According to PBEsol ΔSCF on HSE06 geometries, an Al atom (bonded to 4 O at 1.76 to 2.19 Å and 1 S at 2.16 Å; bonded to the added S; 3.1 Å into the amorphous Al2O3 from the interface) at an O vacancy with added S (charge 0; 5.3 Å into the amorphous Al2O3 from the interface) in a stack of amorphous Al2O3 on amorphous InGaZnO4 (remark: atoms' shifts narrowly missed their lab check; one small model of the interface; the frozen core made Al's shifts 12% off in test molecules) has a core-level shift (CLS) of Al 2p from its mean binding energy inside the pristine (defect-free) amorphous Al2O3 of -0.18 eV, an initial-state part of ΔEB(Al 2p) w.r.t. the mean EB of interior sites in amorphous Al2O3 with the defect absent of 0.11 eV and a final-state relaxation component of the aluminum 2p photoemission shift from the average line inside the amorphous Al2O3 before the defect is introduced of -0.29 eV.

At the rev-vdW-DF2 level, outward S diffusion at the (0001) surface of ferromagnetic Co (2.1 S per nm², outward diffusion, most stable site at 2.15–4.3 Å depth to most stable site on the surface) (remark: not checked against measurements; metastable, as a structure with a displaced host atom lies lower; the saddle leads to a state with a displaced host atom; not the effective barrier, as the route passes a lower minimum that would trap the atom) shows a transition-state energy relative to the initial state, excluding zero-point energy of 0.29 eV.

At the rev-vdW-DF2 level, the band of the umbrella of CH3 bonded to O (2 modes per cell) at the reacting site after the step N-H* + Si(nPr)(OMe)3 → N-Si(nPr)(OMe)2* + MeOH on β-Si3N4(0001) with surface densities of 6.0 nm⁻² for NH2 and 6.0 nm⁻² for NH (cell covering 1.5 square nanometres) (remark: such values missed their lab check in r2SCAN+rVV10; the product may have lower forms) shows an intensity-weighted harmonic frequency ΣI_iω_i/ΣI_i of 1426 cm⁻¹.

At the HSE06 level, an Au substitutional on La in rhombohedral perovskite LaAlO3 shows a nearest-neighbour distance dNN of Au (neighbour: O), charge -3 of 2.73 angstrom, a displacement of Au from the lattice site in charge state -3 of 0.02 angstrom, a nearest-neighbour distance dNN of Au (neighbour: O), charge -4 of 2.82 angstrom and a displacement of Au from the lattice site in charge state -4 of 0.02 angstrom.

At the r2SCAN+rVV10 level, the reaction B(C2H5)3(g) → B(C2H5)2* + C2H5* (dissociative adsorption; B(C2H5)2 goes to the N atom and C2H5 to the Al atom) at two bonded surface atoms (bare Al and bare N) on adsorbate-free AlN(10-10) (calculated in a cell of 1.23 square nanometers) (remark: charges from the smooth valence density) shows a QTAIM charge on the reacting Al atom at the transition state of 2.40 e, a QTAIM charge on the reacting N atom at the transition state of -2.37 e, a QTAIM charge on the reacting B atom at the transition state of 1.94 e and a QTAIM charge on the reacting C atom at the transition state of -0.71 e.

According to r2SCAN on r2SCAN+rVV10 geometries, one Ar atom in MgAl2O4 (amorphous) (at one cell's bottleneck, in a ring of 4 Al, 1 Mg and 5 O atoms, centred 1.12 Å from the nearest atom of the undisturbed glass, closest contact Ar to Al 2.24 Å) (remark: not checked against measurements; a learned potential made the glass; bonds of the glass change; a lower path may be missing) has a permeation energy barrier ΔE_perm (top of the easiest pathway through the glass, with the free gas as zero) of 4.39 eV and a migration energy Em (deepest site to the peak of the lowest-barrier path across the glass) of 3.40 eV.

At the DD-r2SCAN level, a N substitutional on C paired with a vacancy on the C sublattice in 4H-SiC [P63mc] (one C(h) and one C(k) site, total magnetic moment 0 μB in charge state +1 and 1 μB in charge state 0, metastable configuration for charge +1) (remark: such barriers missed their lab check, and real ones can be far lower) shows a Marcus barrier for conduction-band electron capture by the +1 charge state of 0.59 eV and a Marcus barrier for hole capture in charge state 0 of 0.58 eV.

According to PBEsol ΔSCF on r2SCAN+rVV10 geometries, an O atom (in C2H3O2; bonded to C, and to La of the surface; accepting an H bond from O) of the adsorbed product of the step OH* + AcOH → OAc* + H2O on hydroxylated hexagonal La2O3(0001) (10.0 OH/nm²) (adsorbed at an areal density of 0.83/nm²) (remark: its lab check passed, but had no case like this; one of several forms of this termination; the surface is metastable, as it has a lower form; the substrate's O line converged slowly; the product may have lower forms; a little less sure, as it converged slowly) has a XPS chemical shift of O 1s from the substrate component of 3.41 eV.